First-principles data

crystal & space group & system & theory & result \\
\hline
SnSi$_{4}$C$_{3}$Ge$_{2}$ & P3m1 & P = 5 GPa & r2SCAN meta-GGA & density of states within about 0.2 eV of the Fermi level 0.132 states/eV per atom \\
SrSi (strontium monosilicide) & Pnma & - & r2SCAN meta-GGA & density of states within about 0.2 eV of the Fermi level 0.238 states/eV per atom \\
V$_{2}$S$_{5}$ (vanadium pentasulfide) & I4/mmm & - & WC & density of states within about 0.2 eV of the Fermi level 0.649 states/eV per atom \\
Ba2PSbS6 & Fm-3m & - & DFT-LDA & energy of formation -1.01 eV/atom \\
ordered Zn$_{0.5}$Cd$_{0.5}$In$_{2}$Se$_{4}$ & C2 & uniaxial strain ∥ [001]: -1% & r2SCAN meta-GGA & longest distance from Se to its first shell of neighbours 2.651 Å; mean transverse strain 0.237 % \\
RuAu4 & R-3m & +1.5% biaxial strain in the (0001) plane & DFT (PBE) & lattice constant a 2.916 Å; lattice constant c 35.32 Å; density 17.03 g/cm³; mean distance to the nearest neighbour 2.851 Å; shortest distance from Au to its first shell of neighbours 2.808 Å; longest distance from Au to its first shell of neighbours 2.965 Å \\
TaMoTe4 & - & sheet & DFT (PBEsol) & mean distance to the nearest neighbour 2.729 Å; height between the outermost atoms 3.802 Å; lattice constant a 3.540 Å; lattice constant b 6.124 Å; mean distance from the Te site to its 3 nearest neighbours 2.749 Å \\
ZrMoP$_{2}$ & Imm2 & uniaxial strain ∥ [001]: +1.5% & optB88-vdW & density of states within about 0.2 eV of the Fermi level 0.329 states/eV per atom; energy relative to the unstrained cell 2.194 meV/atom; uniaxial stress, positive in tension 2.578 GPa \\